HSE06 gives the (001) surface of BaLa2In2O7 (space group P42/mnm) (ending in Ba2O2 over O, from the bulk band edges) a CBM depth below vacuum of 0.32 eV. HSE06 predicts that a (110)-oriented surface of strontium dialuminate (space group No. 15) (AlO termination above O, from the bulk band edges) has a CBM depth below vacuum of 1.24 eV. HSE06 predicts that a (001)-oriented surface of KCu2S2O10H2 (space group No. 12) (a half-occupied layer of KO2 termination above S, from the bulk band edges) has a CBM depth below vacuum of 5.89 eV. r2SCAN predicts that the (102) surface of Cu2InBSe4 (space group I-4) (ending in half a plane of Se over Cu2InBSe2, from the bulk band edges) has a CBM depth below vacuum of 4.10 eV. HSE06 predicts that the (120) surface of K2In2B2P4O16(OH)2 (space group P-1) (ending in O over O and O, from the bulk band edges) has a CBM depth below vacuum of 2.92 eV. HSE06 gives the (100) surface of Mn2TiO4 (space group P4322) (ending in half a plane of O over Mn3Ti, from the bulk band edges) a CBM depth below vacuum of 2.96 eV. HSE06 gives a (10-11)-oriented surface of ZnB9N (space group No. 166) (3 B termination above B, from the bulk band edges) a CBM depth below vacuum of 3.49 eV. HSE06 predicts that a (11-1)-oriented surface of Ca2NbMoO6 (calcium niobium molybdenum oxide) (space group No. 12) (CaO termination above CaO, from the bulk band edges) has a CBM depth below vacuum of 1.01 eV.